Relaxed structures from a DFT study of Ti on Al's site near the interface of amorphous Al2O3 on amorphous InGaZnO4

They can include metastable forms and reference structures, such as a clean host or a free molecule. Learned potentials proposed many of the starting structures, and made any amorphous part.

A periodic cell (Al51Ga20In20O158TiZn20, charge +1), relaxed in HSE06:
270
Lattice="11 0 0 0 11 0 0 0 25.6374" pbc="T T T"
O 7.578 9.455 0.158
O 0.259 9.906 0.202
Ga 8.348 3.721 0.297
In 2.57 3.943 0.464
Zn 6.921 0.238 0.672
Zn 3.546 0.546 0.675
O 5.794 7.229 0.791
In 9.42 9.056 1.04
Ga 5.68 5.221 1.126
O 8.96 5.307 1.087
In 3.505 7.516 1.108
O 1.362 7.716 1.124
O 5.81 3.219 1.2
O 3.843 5.427 1.186
In 10.942 6.113 1.151
O 3.05 2.223 1.632
O 9.114 2.656 1.61
Zn 0.022 2.864 1.624
O 3.334 9.794 1.574
O 0.396 0.926 1.709
Zn 1.449 9.698 1.815
O 0.935 4.468 2.17
O 5.796 0.272 2.309
O 8.781 10.552 2.426
O 9.648 7.516 2.508
Ga 5.798 2.087 2.59
O 6.358 5.529 2.882
Zn 8.436 5.789 2.956
Ga 10.344 0.278 3.061
O 4.266 7.673 3.075
Ga 2.827 2.018 3.434
Zn 8.857 2.844 3.519
O 0.386 9.713 3.473
In 4.248 9.86 3.471
O 1.067 6.701 3.696
O 7.177 2.02 3.797
O 4.588 2.639 3.897
Ga 10.747 7.959 3.938
Zn 4.997 4.649 4.046
Ga 1.343 4.858 3.968
O 2.87 0.329 4.085
In 7.368 10.891 4.124
O 9.305 4.534 4.264
Zn 2.875 7.095 4.307
In 5.999 7.312 4.291
O 1.607 2.992 4.354
O 6.019 9.364 4.374
O 10.101 1.43 4.462
O 3.203 5.156 4.57
O 7.88 6.873 4.993
Zn 1.588 10.172 5.028
O 2.963 8.829 5.123
Ga 5.661 2.376 5.541
O 8.736 10.06 5.482
O 6.173 4.163 5.55
Zn 0.112 2.965 5.684
O 10.612 8.106 5.728
O 6.525 0.839 5.919
O 0.852 4.918 5.887
In 8.251 4.981 5.966
O 5.028 6.829 6.117
In 2.765 4.044 6.404
In 9.754 0.537 6.468
O 4.096 2.316 6.6
In 8.639 8.218 6.554
Zn 0.272 6.552 6.726
O 0.811 10.741 6.723
In 3.859 8.305 6.94
O 9.692 2.601 7.001
Zn 2.701 0.941 7.149
O 1.461 2.545 7.202
O 4.13 10.398 7.303
Zn 5.63 5.405 7.401
O 9.384 6.308 7.362
O 1.723 7.712 7.611
In 6.361 10.811 7.671
O 7.422 4.446 7.796
O 7.046 8.805 7.794
Ga 0.814 9.324 7.933
O 3.988 4.498 8.007
O 8.431 0.419 8.132
In 8.081 2.557 8.496
O 6.077 1.888 8.638
Ga 4.409 2.722 8.568
O 10.129 9.069 8.662
In 0.245 3.027 8.847
Zn 8.554 5.521 9.016
O 4.193 8.335 9.031
O 3.328 1.175 9.136
Ga 3.881 10.23 9.198
O 5.91 6.123 9.285
O 1.97 9.782 9.361
O 10.968 1.098 9.566
O 9.428 3.787 9.62
Zn 2.257 7.615 9.584
In 6.295 8.147 9.647
O 5.703 10.384 9.776
O 1.693 3.912 10.008
In 9.369 10.913 9.963
Zn 1.663 0.512 10.185
O 8.329 7.063 10.229
Ga 9.988 7.914 10.164
O 4.532 3.443 10.376
Ga 4.704 5.302 10.386
O 0.494 6.942 10.399
Zn 6.138 1.236 10.548
O 8.09 1.486 10.579
O 3.22 6.443 10.775
Ga 2.88 3.03 11.188
O 9.749 9.384 11.322
In 1.238 5.358 11.596
O 2.181 1.44 11.744
In 9.17 2.837 11.723
O 3.384 9.38 11.868
O 5.447 5.946 12.039
Zn 7.545 6.274 11.976
Ga 4.229 7.533 11.996
O 5.895 8.498 11.959
O 5.275 1.223 12.242
O 10.928 3.732 12.171
O 8.128 4.522 12.411
Zn 4.997 10.341 12.434
O 2.86 4.276 12.506
O 10.151 1.15 12.831
Ga 0.973 1.311 13.113
Ga 9.798 8.93 13.119
O 8.301 7.752 13.219
O 0.552 8.275 13.438
Ga 2.286 9.127 13.351
Zn 4.361 4.907 13.451
O 3.27 7.368 13.529
Ga 5.954 2.048 13.699
O 0.63 5.597 13.672
O 7.806 2.203 13.81
Ga 6.693 8.44 13.77
Al 0.002 4.002 13.918
O 1.532 10.771 13.939
O 5.883 3.848 14.027
Al 7.764 4.071 14.077
O 6.253 10.189 14.082
O 1.019 2.641 14.354
O 9.493 9.929 14.608
Al 0.668 6.977 14.667
In 9.308 1.054 14.806
O 9.483 3.885 14.853
O 7.476 5.583 15.06
O 3.113 9.243 15.123
O 5.755 7.618 15.233
Al 3.657 7.52 15.339
O 5.327 1.456 15.377
O 4.145 5.711 15.36
O 10.217 7.234 15.615
Al 1.951 10.449 15.674
Al 6.191 10.937 15.678
Al 5.841 5.698 15.843
O 1.991 6.776 15.769
O 3.082 3.416 15.857
Al 1.403 2.548 16.115
Al 2.497 5.066 16.129
Al 8.66 6.487 16.064
Al 9.842 8.968 16.07
O 7.83 0.31 16.232
O 2.242 1.017 16.314
O 10.532 1.885 16.423
Al 4.608 2.768 16.415
O 0.714 4.276 16.395
O 8.204 8.237 16.386
O 0.476 9.665 16.387
Al 9.85 3.583 16.68
O 5.756 4.105 16.784
O 5.548 9.765 16.813
Al 6.52 8.221 16.939
O 8.084 2.811 17.231
O 8.932 5.144 17.218
O 3.978 7.689 17.301
O 6.65 6.396 17.383
Al 7.292 4.32 17.623
O 2.733 10.181 17.707
Al 7.916 1.161 17.773
Al 4.199 9.332 17.849
O 4.304 1.936 17.926
O 2.607 5.232 17.893
Al 2.644 1.061 18.147
O 1.539 2.541 18.112
Al 0.99 9.579 18.094
Al 2.764 6.896 18.348
O 10.297 3.489 18.526
Al 1.135 4.326 18.485
O 1.396 7.954 18.591
O 10.194 9.079 18.555
O 6.499 0.56 18.66
Al 10.899 1.793 18.704
O 6.733 8.501 18.729
O 9.336 0.811 18.756
O 0.857 0.181 18.871
O 0.117 5.752 18.867
Al 7.213 6.79 19.147
Al 9.467 5.044 19.201
O 7.453 4.741 19.337
O 8.945 6.828 19.34
Al 10.698 7.431 19.267
Al 5.118 1.525 19.464
O 4.563 9.372 19.643
Al 9.499 10.295 19.642
Al 6.391 9.992 19.777
O 3.36 0.896 19.885
O 3.502 6.756 19.952
O 1.88 4.264 20.306
O 5.984 6.412 20.389
O 0.442 1.89 20.491
O 5.954 2.834 20.464
O 8.003 10.172 20.49
Al 0.961 0.175 20.743
Al 4.868 7.789 20.732
Al 6.177 4.645 20.776
O 5.596 0.375 20.89
O 9.772 4.704 20.93
O 2.08 9.753 20.876
Al 3.757 10.492 20.937
Al 2.96 5.476 21.03
O 0.109 7.46 20.995
O 10.433 10.342 21.096
Al 1.316 3.024 21.43
O 6.197 8.811 21.5
O 4.399 4.638 21.725
Al 6.618 1.689 21.772
Al 0.088 5.751 21.768
Al 1.655 8.149 21.757
O 3.623 8.211 22.008
O 1.841 6.276 22.135
Al 7.609 9.646 22.117
O 8.26 2.364 22.225
O 7.193 4.84 22.311
Al 8.901 4.188 22.379
O 2.683 2.445 22.477
O 0.985 0.422 22.56
O 0.451 3.966 22.613
O 3.857 10.955 22.739
Al 4.141 3.329 22.895
Al 10.598 10.221 22.879
O 7.063 0.148 23.013
O 9.045 9.059 22.992
O 5.576 2.292 23.12
O 9.848 5.911 23.073
Al 2.449 0.852 23.299
O 0.733 8.804 23.272
Al 4.124 8.064 23.64
Al 5.367 0.024 23.683
Al 6.634 5.717 23.723
Al 9.39 7.451 23.716
Al 8.656 1.681 23.833
O 5.273 6.773 23.858
O 9.969 0.519 24.171
O 9.31 3.534 24.184
O 7.728 7.048 24.224
Al 0.098 3.927 24.301
O 5.299 9.305 24.267
O 4.078 3.5 24.653
O 2.829 8.068 24.784
O 2.145 0.537 24.962
Al 5.714 2.672 25.046
Al 1.034 8.389 25.018
O 6.661 4.585 25.11
Ti 6.496 8.132 25.108
O 5.197 0.865 25.248
O 7.501 1.974 25.179
O 0.995 5.124 25.208
O 10.282 7.647 25.232
O 0.573 2.566 25.316
Al 0.425 0.74 25.47

A periodic cell (Al51Ga20In20O158TiZn20, net moment 1 μB), relaxed in HSE06:
270
Lattice="11 0 0 0 11 0 0 0 25.6374" pbc="T T T"
O 7.6 9.519 0.174
O 0.262 9.911 0.225
Ga 8.317 3.727 0.284
In 2.554 3.926 0.473
Zn 6.844 0.195 0.638
Zn 3.534 0.535 0.662
O 5.724 7.146 0.885
In 9.379 9.074 1.026
O 8.955 5.307 1.077
In 10.933 6.128 1.133
In 3.537 7.482 1.101
O 1.382 7.704 1.124
O 5.822 3.235 1.213
Ga 5.656 5.239 1.156
O 3.799 5.372 1.273
O 3.044 2.204 1.635
O 9.072 2.667 1.617
Zn 10.978 2.879 1.623
O 3.333 9.803 1.582
O 0.375 0.95 1.723
Zn 1.452 9.645 1.823
O 0.894 4.474 2.183
O 5.782 0.281 2.326
O 9.651 7.518 2.502
O 8.807 10.528 2.523
Ga 5.802 2.093 2.592
O 6.362 5.504 2.935
Zn 8.435 5.776 2.939
Ga 10.367 0.276 3.091
O 4.24 7.685 3.105
Ga 2.831 2.009 3.434
Zn 8.842 2.838 3.524
O 0.411 9.71 3.494
In 4.254 9.864 3.47
O 1.056 6.702 3.724
O 7.158 2.028 3.832
O 4.587 2.643 3.902
Ga 10.734 7.963 3.939
Ga 1.334 4.858 3.97
O 2.887 0.334 4.125
Zn 4.978 4.647 4.06
In 7.376 10.882 4.134
O 9.289 4.529 4.273
Zn 2.857 7.105 4.323
In 5.995 7.306 4.277
O 1.623 2.994 4.359
O 6.019 9.361 4.387
O 10.112 1.438 4.496
O 3.19 5.164 4.595
O 7.876 6.887 5.013
Zn 1.596 10.167 5.043
O 2.961 8.827 5.161
Ga 5.679 2.368 5.531
O 8.727 10.064 5.531
O 6.158 4.165 5.581
Zn 0.113 2.945 5.676
O 10.608 8.104 5.734
O 6.538 0.834 5.939
O 0.836 4.896 5.895
In 8.233 4.995 5.965
O 5.044 6.822 6.126
In 2.764 4.028 6.398
In 9.762 0.528 6.502
O 4.112 2.309 6.604
In 8.636 8.216 6.566
Zn 0.267 6.54 6.715
O 0.814 10.73 6.74
O 9.72 2.589 7.046
In 3.876 8.29 6.951
Zn 2.727 0.923 7.131
O 1.476 2.523 7.197
O 4.149 10.384 7.319
Zn 5.626 5.381 7.393
O 9.383 6.307 7.373
O 1.719 7.688 7.623
In 6.368 10.807 7.686
O 7.436 4.434 7.806
O 7.048 8.803 7.815
Ga 0.814 9.303 7.935
O 3.976 4.488 8.019
O 8.43 0.417 8.166
In 8.086 2.557 8.521
Ga 4.405 2.71 8.567
O 6.078 1.887 8.655
O 10.131 9.064 8.675
In 0.239 3.017 8.823
Zn 8.563 5.514 9.021
O 4.196 8.319 9.045
O 3.331 1.162 9.129
Ga 3.883 10.213 9.21
O 5.91 6.106 9.28
O 1.972 9.764 9.363
O 10.961 1.099 9.576
O 9.441 3.793 9.646
Zn 2.245 7.587 9.585
In 6.297 8.13 9.65
O 5.699 10.377 9.803
O 1.661 3.9 10.024
In 9.364 10.923 9.999
Zn 1.665 0.51 10.151
O 8.323 7.058 10.237
Ga 9.982 7.911 10.169
O 4.514 3.432 10.381
Ga 4.692 5.29 10.368
O 0.479 6.926 10.413
Zn 6.137 1.241 10.555
O 8.088 1.505 10.6
O 3.212 6.423 10.774
Ga 2.863 3.026 11.195
O 9.737 9.376 11.332
In 1.192 5.328 11.614
O 2.181 1.42 11.723
In 9.196 2.848 11.741
O 3.393 9.362 11.853
O 5.44 5.93 12.03
Zn 7.543 6.272 11.978
Ga 4.227 7.515 11.985
O 5.901 8.478 11.963
O 5.26 1.215 12.242
O 10.943 3.7 12.272
O 8.117 4.52 12.408
Zn 5.008 10.327 12.407
O 2.84 4.261 12.525
O 10.133 1.09 12.802
Ga 0.954 1.275 13.07
Ga 9.799 8.941 13.13
O 8.307 7.752 13.232
Ga 2.297 9.117 13.339
Zn 4.358 4.897 13.439
O 0.552 8.286 13.438
O 3.273 7.362 13.523
Ga 5.947 2.039 13.691
O 0.604 5.62 13.661
O 7.796 2.187 13.789
Ga 6.695 8.437 13.768
O 1.551 10.756 13.92
O 5.879 3.839 14.032
Al 0.066 4.004 14.055
Al 7.761 4.058 14.07
O 6.259 10.186 14.076
O 1.016 2.544 14.347
O 9.501 9.937 14.625
Al 0.664 6.991 14.665
In 9.316 1.067 14.795
O 9.454 3.823 14.854
O 7.483 5.579 15.052
O 3.133 9.241 15.114
O 5.758 7.609 15.23
Al 3.66 7.516 15.332
O 5.327 1.452 15.373
O 4.142 5.707 15.354
O 10.221 7.243 15.627
Al 1.969 10.447 15.655
Al 6.197 10.936 15.671
O 3.092 3.416 15.839
Al 5.843 5.696 15.829
O 1.993 6.786 15.76
Al 1.427 2.539 16.089
O 0.688 4.278 16.122
Al 2.47 5.061 16.094
Al 8.656 6.498 16.057
Al 9.852 8.977 16.089
O 7.831 0.33 16.222
O 2.258 1.01 16.311
Al 4.617 2.772 16.404
O 8.204 8.247 16.379
O 0.497 9.666 16.373
O 10.544 1.882 16.47
Al 9.844 3.586 16.667
O 5.764 4.109 16.779
O 5.553 9.759 16.801
Al 6.524 8.22 16.934
O 8.947 5.155 17.205
O 8.093 2.824 17.251
O 3.981 7.677 17.299
O 6.664 6.394 17.372
Al 7.298 4.339 17.619
O 2.751 10.177 17.698
Al 7.912 1.167 17.772
Al 4.21 9.323 17.847
O 4.314 1.946 17.916
O 2.545 5.223 17.864
Al 2.654 1.067 18.135
O 1.557 2.587 18.061
Al 1.011 9.59 18.079
Al 2.753 6.887 18.334
O 10.34 3.523 18.496
O 10.2 9.097 18.532
Al 10.9 1.795 18.621
Al 1.167 4.315 18.621
O 1.396 7.96 18.573
O 6.501 0.555 18.65
O 9.338 0.816 18.743
O 6.736 8.502 18.72
O 0.881 0.208 18.825
O 0.138 5.759 18.892
Al 7.22 6.795 19.147
Al 9.475 5.062 19.196
O 7.471 4.762 19.331
O 8.958 6.846 19.319
Al 10.71 7.448 19.266
Al 5.128 1.529 19.456
O 4.561 9.373 19.636
Al 9.493 10.303 19.635
Al 6.394 9.983 19.794
O 3.361 0.911 19.868
O 3.497 6.743 19.938
O 1.906 4.253 20.337
O 0.459 1.919 20.428
O 5.97 2.842 20.442
O 5.979 6.414 20.374
O 8.009 10.181 20.495
Al 0.968 0.203 20.709
Al 4.864 7.793 20.732
Al 6.184 4.649 20.781
O 5.596 0.383 20.878
O 9.779 4.718 20.921
O 2.079 9.773 20.851
Al 3.756 10.508 20.93
O 0.121 7.484 20.991
Al 2.973 5.489 21.056
O 10.451 10.36 21.067
Al 1.304 3.006 21.452
O 6.209 8.821 21.458
O 4.408 4.636 21.718
Al 6.63 1.701 21.765
Al 0.089 5.771 21.771
Al 1.665 8.176 21.763
O 3.618 8.223 21.998
O 1.838 6.284 22.135
Al 7.609 9.65 22.134
O 8.274 2.377 22.212
O 7.195 4.838 22.299
Al 8.909 4.203 22.384
O 0.979 0.48 22.518
O 2.682 2.47 22.487
O 0.434 3.958 22.613
O 3.844 0.001 22.708
Al 4.144 3.342 22.904
Al 10.605 10.243 22.861
O 7.078 0.186 22.99
O 9.072 9.073 22.97
O 5.574 2.301 23.104
O 9.874 5.92 23.071
Al 2.438 0.869 23.292
O 0.769 8.857 23.266
Al 4.149 8.102 23.642
Al 5.362 0.056 23.665
Al 6.63 5.735 23.715
Al 9.369 7.452 23.721
Al 8.639 1.673 23.824
O 5.233 6.749 23.821
O 7.738 7.027 24.146
O 9.979 0.531 24.158
O 9.305 3.546 24.182
O 5.3 9.364 24.178
Al 0.086 3.93 24.305
O 4.072 3.51 24.657
O 2.837 8.08 24.782
O 2.127 0.541 24.949
Al 5.721 2.706 25.049
Al 1.045 8.405 25.015
O 6.64 4.571 25.09
Ti 6.435 8.084 25.126
O 5.176 0.9 25.237
O 7.49 1.994 25.161
O 0.994 5.119 25.209
O 10.304 7.656 25.215
O 0.563 2.571 25.327
Al 0.415 0.741 25.487

A periodic cell (Al51Ga20In20O158TiZn20, charge -1), relaxed in HSE06:
270
Lattice="11 0 0 0 11 0 0 0 25.6374" pbc="T T T"
O 7.588 9.456 0.111
O 0.273 9.913 0.159
Ga 8.345 3.739 0.302
In 2.566 3.948 0.472
Zn 3.578 0.547 0.693
Zn 7.065 0.266 0.773
O 5.8 7.229 0.777
In 9.431 9.055 1.02
Ga 5.676 5.213 1.123
O 8.964 5.324 1.066
In 3.494 7.526 1.115
O 1.353 7.729 1.108
O 5.8 3.216 1.179
O 3.843 5.44 1.152
In 10.948 6.119 1.166
O 3.053 2.224 1.63
O 9.112 2.666 1.595
Zn 0.021 2.865 1.639
O 3.323 9.789 1.56
O 0.383 0.922 1.688
Zn 1.435 9.716 1.813
O 0.96 4.469 2.137
O 5.772 0.286 2.286
O 8.723 10.616 2.313
O 9.636 7.53 2.487
Ga 5.757 2.098 2.585
O 6.354 5.514 2.861
Ga 10.295 0.287 3.03
Zn 8.425 5.812 2.957
O 4.248 7.668 3.072
Ga 2.8 2.027 3.436
O 0.336 9.723 3.444
Zn 8.841 2.858 3.518
In 4.217 9.858 3.48
O 1.045 6.701 3.654
O 7.152 2.043 3.772
O 4.558 2.654 3.897
Ga 10.725 7.96 3.936
Ga 1.321 4.86 3.963
O 2.833 0.332 4.069
Zn 4.986 4.671 4.051
In 7.333 10.916 4.126
O 9.332 4.549 4.235
O 1.542 2.991 4.309
Zn 2.851 7.097 4.311
In 5.993 7.319 4.299
O 10.06 1.44 4.425
O 5.997 9.373 4.363
O 3.18 5.158 4.566
O 7.893 6.87 4.957
Zn 1.545 10.176 5.023
O 2.933 8.837 5.117
O 8.736 10.062 5.419
Ga 5.639 2.401 5.543
O 6.167 4.181 5.545
Zn 0.101 2.99 5.682
O 10.624 8.125 5.726
O 6.487 0.852 5.905
O 0.846 4.942 5.883
In 8.273 4.979 5.956
O 5.011 6.833 6.119
In 9.742 0.546 6.437
In 2.758 4.107 6.446
In 8.623 8.229 6.525
O 4.076 2.358 6.608
Zn 0.264 6.567 6.746
O 0.811 10.766 6.734
In 3.841 8.315 6.944
O 9.677 2.629 6.983
Zn 2.679 0.958 7.133
O 1.455 2.58 7.198
O 4.116 10.415 7.317
Zn 5.643 5.42 7.391
O 9.377 6.326 7.361
O 1.717 7.717 7.63
In 6.332 10.832 7.672
O 7.413 4.457 7.79
O 7.031 8.832 7.78
Ga 0.806 9.336 7.935
O 8.411 0.437 8.106
O 3.997 4.528 8.059
In 8.068 2.568 8.477
O 6.057 1.891 8.635
Ga 4.391 2.728 8.572
O 10.125 9.083 8.689
In 0.229 3.054 8.83
Zn 8.539 5.54 9.004
O 4.181 8.345 9.048
O 3.293 1.206 9.138
Ga 3.855 10.245 9.211
O 5.93 6.136 9.288
O 1.952 9.801 9.381
O 9.411 3.806 9.624
Zn 2.258 7.628 9.597
In 6.301 8.167 9.632
O 10.911 1.165 9.657
O 5.653 10.407 9.839
In 9.334 10.895 9.935
O 1.696 3.908 10.017
Zn 1.623 0.543 10.168
Ga 9.994 7.916 10.18
Ga 4.702 5.299 10.344
O 8.339 7.057 10.257
O 4.543 3.434 10.398
O 0.51 6.955 10.441
Zn 6.121 1.273 10.552
O 8.07 1.486 10.588
O 3.222 6.429 10.782
Ga 2.882 3.018 11.186
O 9.765 9.384 11.348
In 1.256 5.355 11.595
In 9.197 2.845 11.66
O 2.186 1.427 11.755
O 3.385 9.356 11.879
O 5.45 5.929 12.03
Zn 7.546 6.247 11.958
Ga 4.234 7.518 11.997
O 5.894 8.487 12.003
O 10.939 3.736 12.172
O 5.268 1.223 12.268
O 8.136 4.496 12.431
Zn 5.031 10.329 12.361
O 2.851 4.248 12.529
O 10.15 1.178 12.866
Ga 0.976 1.308 13.114
Ga 9.8 8.908 13.122
O 8.311 7.72 13.258
Zn 4.376 4.892 13.418
Ga 2.294 9.118 13.352
O 3.278 7.35 13.54
O 0.564 8.267 13.47
Ga 5.947 2.035 13.72
O 0.649 5.578 13.7
Ga 6.698 8.431 13.771
O 7.789 2.189 13.884
Al 0.004 3.987 13.91
O 1.532 10.765 13.947
O 5.878 3.84 14.055
Al 7.773 4.043 14.089
O 6.282 10.183 14.096
O 1.021 2.633 14.372
O 9.502 9.915 14.615
Al 0.685 6.965 14.68
In 9.314 1.041 14.812
O 9.5 3.881 14.87
O 7.484 5.553 15.081
O 3.112 9.229 15.139
O 5.761 7.597 15.246
Al 3.667 7.505 15.338
O 5.33 1.438 15.405
O 4.146 5.694 15.367
O 10.235 7.219 15.634
Al 1.948 10.438 15.671
Al 6.212 10.924 15.683
Al 5.842 5.671 15.837
O 2.002 6.766 15.793
O 3.086 3.398 15.874
Al 1.408 2.536 16.126
Al 2.513 5.053 16.131
Al 8.675 6.47 16.057
Al 9.847 8.953 16.067
O 7.848 0.29 16.253
O 2.24 1 16.327
Al 4.614 2.752 16.426
O 0.727 4.266 16.431
O 8.213 8.214 16.396
O 0.477 9.657 16.399
O 10.541 1.876 16.451
Al 9.857 3.574 16.687
O 5.754 4.089 16.802
O 5.561 9.751 16.816
Al 6.522 8.198 16.935
O 8.088 2.808 17.241
O 8.943 5.139 17.228
O 3.991 7.68 17.306
O 6.65 6.373 17.392
Al 7.296 4.321 17.624
O 2.741 10.17 17.723
Al 7.924 1.157 17.781
Al 4.208 9.324 17.846
O 4.304 1.921 17.938
O 2.624 5.221 17.899
O 1.549 2.53 18.124
Al 0.998 9.572 18.102
Al 2.646 1.047 18.157
Al 2.769 6.889 18.339
O 10.301 3.482 18.534
Al 1.14 4.32 18.472
O 1.399 7.943 18.587
O 10.202 9.074 18.572
O 6.505 0.551 18.658
Al 10.905 1.787 18.7
O 6.741 8.486 18.727
O 9.341 0.81 18.767
O 0.862 0.175 18.873
O 0.121 5.746 18.861
Al 7.219 6.777 19.147
Al 9.474 5.035 19.201
O 7.463 4.731 19.341
O 8.95 6.819 19.348
Al 10.703 7.422 19.268
Al 5.124 1.512 19.47
O 4.571 9.362 19.639
Al 9.51 10.295 19.652
Al 6.399 9.979 19.776
O 3.356 0.885 19.896
O 3.506 6.754 19.946
O 1.882 4.263 20.301
O 5.984 6.398 20.382
O 0.451 1.887 20.491
O 5.962 2.82 20.46
O 8.01 10.167 20.488
Al 0.978 0.175 20.745
Al 4.875 7.78 20.727
Al 6.179 4.631 20.775
O 5.596 0.362 20.88
O 9.785 4.689 20.926
O 2.087 9.742 20.866
Al 3.767 10.479 20.945
Al 2.966 5.471 21.021
O 0.119 7.449 20.991
O 10.446 10.35 21.101
Al 1.326 3.022 21.428
O 6.212 8.797 21.481
O 4.403 4.631 21.707
Al 6.617 1.671 21.787
Al 0.101 5.741 21.77
Al 1.661 8.147 21.756
O 3.635 8.214 22
O 1.855 6.275 22.129
Al 7.612 9.641 22.116
O 8.265 2.353 22.22
O 7.199 4.837 22.299
Al 8.903 4.187 22.374
O 2.699 2.446 22.464
O 1.013 0.419 22.557
O 0.473 3.974 22.611
O 3.874 10.956 22.738
Al 4.149 3.337 22.898
Al 10.611 10.227 22.884
O 7.037 0.131 22.995
O 9.054 9.059 22.978
O 5.594 2.324 23.113
O 9.846 5.912 23.054
Al 2.472 0.86 23.304
O 0.744 8.805 23.255
Al 4.121 8.028 23.637
Al 6.639 5.707 23.718
Al 9.389 7.449 23.707
Al 5.37 10.987 23.715
Al 8.686 1.713 23.841
O 5.264 6.737 23.829
O 9.981 0.53 24.148
O 9.319 3.541 24.162
O 7.725 7.047 24.194
Al 0.107 3.938 24.302
O 5.287 9.273 24.256
O 4.075 3.498 24.647
O 2.822 8.046 24.765
O 2.167 0.559 24.964
Al 5.715 2.653 25.041
Al 1.036 8.386 25.008
O 6.674 4.577 25.096
Ti 6.506 8.133 25.106
O 5.203 0.865 25.236
O 7.517 1.969 25.173
O 0.995 5.142 25.192
O 10.288 7.648 25.206
O 0.569 2.571 25.305
Al 0.444 0.748 25.466
